Computed values

Compound & Theory & Remark & Reaction energy for separately adsorbed reactants and products [eV] \\
\hline
surface reaction H$_2$_ads + Cl_ads → HCl_ads + H_ads on Mo(110) & rev-vdW-DF2 & not checked against measurements & 1.48 \\